DFT results

Within Stillinger-Weber (force field), wurtzite cadmium(II) telluride (space group #186) ((0001)-plane biaxial strain: +1%) is found to have a min. optical phonon freq. at Γ (imag. as negative) of 53.26 1/cm.
Within CHGNet 0.3.0 (machine-learned potential), ordered Sn₀.₅Ge₀.₅O₂ (space group #65) ((001)-plane biaxial strain: -2%) is found to have a min. optical phonon freq. at Γ (imag. as negative) of 50.51 1/cm.
Within PET-MAD-S 1.6 (machine-learned potential), C₆PbSi₅ (space group #156) is found to have a min. optical phonon freq. at Γ (imag. as negative) of 70.60 1/cm.
HfSi₄TaTi₂ (space group #47) was studied in PET-MAD-S 1.6 (machine-learned potential), where its min. optical phonon freq. at Γ (imag. as negative) equals -88.81 1/cm.
Within RPBE, BiBr₆CuK₂ (space group #225) (at a pressure of 1 GPa) is found to have a min. optical phonon freq. at Γ (imag. as negative) of -43.52 1/cm.
BaBiLi (space group #189) ([0001] axis strained uniaxially by +1%) was studied in SevenNet-0 (machine-learned potential), where its min. optical phonon freq. at Γ (imag. as negative) equals 15.20 1/cm.
Within GFN1-xTB (tight binding), PbSi₁₄Sn (space group #111) (using the SnGeSi₁₄ cell parameters) is found to have a min. optical phonon freq. at Γ (imag. as negative) of 45.23 1/cm.
ClO₄Rb (space group #216) was studied in PBE+D3(BJ), where its min. optical phonon freq. at Γ (imag. as negative) equals -58.67 1/cm.
CuPt-ordered In₀.₅Ga₀.₅As ((0001)-plane biaxial strain: -1%) was studied in PET-OMAD-S (machine-learned potential), where its min. optical phonon freq. at Γ (imag. as negative) equals 41.63 1/cm.
CdSSeSn (space group #160) (using the SnGeSSe cell parameters) was studied in r2SCAN meta-GGA, where its min. optical phonon freq. at Γ (imag. as negative) equals 46.84 1/cm.
CCrNTi (space group #160) was studied in SevenNet-l3i5 (machine-learned potential) (remark: not the ground state), where its min. optical phonon freq. at Γ (imag. as negative) equals 70.84 1/cm.
HgSeTeZn (space group #160) was studied in SevenNet-l3i5+D3(BJ) (machine-learned potential), where its min. optical phonon freq. at Γ (imag. as negative) equals 25.41 1/cm.
Within PET-OMat-S (machine-learned potential), AuCoSn₂ (space group #44) is found to have a min. optical phonon freq. at Γ (imag. as negative) of 39.16 1/cm.
CoNiSi₄ (space group #123) was studied in SevenNet-0 (machine-learned potential), where its min. optical phonon freq. at Γ (imag. as negative) equals 103.5 1/cm.
Within MACE-MPA-0 (machine-learned potential), ScMnBC (space group P4mm) is found to have a min. optical phonon freq. at Γ (imag. as negative) of 102.4 1/cm.
Within GGA-PBE, C₂NbV (space group #123) is found to have a min. optical phonon freq. at Γ (imag. as negative) of 219.2 1/cm.